First-principles data

Compound	Symmetry	Case	Theory	Atomic volume [Å3/atom]
Ag2Ni3As	R-3m	-	PBEsol	13.2
Sn2Nb2O7	C2/m	-	r²SCAN	14.3
InMnGaF6	P312	+3% biaxial strain in the (0001) plane	AM05	17.2
Ta3ZrW2	P4/mmm	-	r²SCAN+SOC	18.0
VW4	R-3m	-	PBEsol	15.1
Ti2NbV2Fe	C2/m	under biaxial strain of -4.5% in the (100) plane	HSE12s	14.1
TiNbC2	Pmm2	-	LDA	10.8
Mg5Y	P2/m	-	r²SCAN	24.4
Zr6C2B	P-31m	-	HSE06	17.8
Ag4Sn2Se3STe2	P1	-	LDA	27.3
NbWMoC3	Amm2	-	HSE06	10.6
Ta3WN4	P-6m2	-	r²SCAN-L	10.8